First-principles data

crystal & symmetry & system & functional & remark & result \\
\hline
Ce2O2S & P-3m1, No. 164 & - & GGA-PBEsol & - & atomic volume 18 A^3/atom \\
Fe2Ga2S5 & - & point defect Cr_Fe in a sheet, sublattice concentration 1/8 & r²SCAN & not the ground state & cell length a 3.560 Å; thickness t measured between outermost atomic centres 11.43 Å; average distance from the impurity site to the 7 nearest atoms 2.473 Å; per-atom area change ΔA/A0 2.339 % \\
TiCu2 & P6/mmm, No. 191 & (10-10)-oriented surface, t_film = 10.9 Å & r²SCAN+D3(BJ)-ATM & - & mean density of states in a window of roughly ±0.2 eV centred on EF 0.746 states/eV per atom \\
Sn4SbAs2 & I-42m, No. 121 & point defect Cd_Sb, sublattice concentration 1/5 & r²SCAN & - & mean density of states in a window of roughly ±0.4 eV centred on EF 0.265 states/eV per atom \\
CaScSe2 & - & (100) slab, film thickness ~8 Å, {110}-oriented with respect to the parent cubic axes & GGA-PBEsol & - & cell length a 3.967 Å; length of lattice vector b 11.25 Å; mean nearest-neighbor separation 2.696 Å; thickness t measured between outermost atomic centres 6.303 Å \\
B4P2AsSb & Cm & Sn substituting for As, 1 in 4 & WC & - & calculated largest energy gap near the Fermi level 0.608 eV; calculated energy gap between occupied and unoccupied states 0.000 eV \\
Ta3Nb8 & C2/m & (001) surface, 18.6 Å film & r²SCAN & - & workfunction 3.8 eV \\
Zr2Pt3PdSi4 & P-4m2 & neutral Si vacancy (site 2 of 3), 40-atom cell, from the pure elements & PET-OMat-S (machine-learned potential) & - & E_form 1.3 eV \\
titanium digermanide & P6_222, No. 180 & (11-20)-oriented surface, t_film = 10.6 Å & r²SCAN & - & mean density of states in a window of roughly ±0.2 eV centred on EF 0.567 states/eV per atom \\
TiRh5Zn2 & I4/mmm, No. 139 & neutral point defect V_Rh (next to 8 Rh and 4 Ti), 32 atoms per supercell & GGA-PBEsol & - & mean density of states in a window of roughly ±0.4 eV centred on EF 0.774 states/eV per atom \\
TiRhAs & P-62m, No. 189 & (10-10)-oriented surface, t_film = 16.7 Å & r²SCAN+SOC & - & mean density of states in a window of roughly ±0.2 eV centred on EF 0.667 states/eV per atom \\
NiNbO4 & I4_1md, No. 109 & neutral point defect V_Nb, 36 atoms per supercell & GGA-PBEsol & doubtful: the moment doesn't fit the electron count, so bands are partly filled on this k-mesh & cell spin magnetic moment 4.482 μ_B; largest on-site spin moment 1.140 μ_B \\
Hf3Te2 & I4/mmm, No. 139 & point defect K_Hf (13-fold site), sublattice concentration 1/15 & mBEEF & - & mean density of states in a window of roughly ±0.4 eV centred on EF 0.501 states/eV per atom \\
BaPtGa & P2_13, No. 198 & - & PET-OMat-S (machine-learned potential) & - & formation energy from the elements -0.8 eV/atom \\
Mg2Zn3Se2Te3 & R3m, No. 160 & - & MACE-MPA-0+D3(BJ) (machine-learned potential) & - & formation energy from the elements -0.7 eV/atom \\
CaCuSn & P-62m, No. 189 & (10-10)-oriented surface, t_film = 6.4 Å & r²SCAN & - & workfunction 2.9 eV \\